DFT results

We ran MACE-MPA-0+D3(BJ) (machine-learned potential) on YAl3N4 (space group Cmmm) (+1.5% biaxial strain in the (001) plane) and found that its strain energy is 7.121 meV per atom and its average in-plane normal stress (+ tensile, − compressive) is 7.472 GPa. When Au$_{3}$Ag$_{2}$In$_{2}$Sb$_{3}$ (space group Pm) is calculated with WC, the DOS within ~0.2 eV of E$_{F}$ is 0.344 states/eV per atom. When fluorite-type lanthanum dihydride (starting from the I4/mmm structure) is calculated with TPSS, the DOS within ~0.2 eV of E$_{F}$ is 0.296 states/eV per atom and the mean carrier speed at the Fermi energy is 5.430 10⁵ m/s. When Sr2SiCO6 (space group R32) (+1% biaxial strain in the (0001) plane) is calculated with DFT-PBE, the average volume per atom is 15.9 Å3/atom. We ran DFT (LDA) on PbTaO$_{3}$ (space group Pm$\bar{3}$m) and found that its average volume per atom is 12.9 Å3/atom. When Li$_{2}$SbNbO$_{6}$ (space group R$\bar{3}$) is calculated with HSEsol, the calculated energy gap is 4.15 eV. When GaAlAsP (space group Pmm2) (at a pressure of 4.5 GPa) is calculated with DFT-PBEsol, the lowest Γ-point phonon frequency excluding acoustic modes (imaginary reported as negative) is 83.46 cm-1, the average high-frequency dielectric constant is 10.06 and the directionally averaged long-wavelength refractive index is 3.172. We ran DFT-PBEsol on nickel monoaluminide (space group R$\bar{3}$m) (under uniaxial strain of -1.6% in the [1$\bar{1}$00] direction) and found that its c-axis lattice parameter is 11.60 Å, its ρ$_{calc}$ is 5.863 g/cc, its average nearest-neighbor distance is 2.478 Å, its shortest center-to-vertex distance in the Al coordination polyhedron is 2.478 Å, its longest Al–neighbour distance in the first coordination sphere is 2.727 Å and its strain averaged over the two transverse directions is 0.555 %. Experimentally, unstrained NiAl (Pm-3m) has a density of 5.86 g/cm³.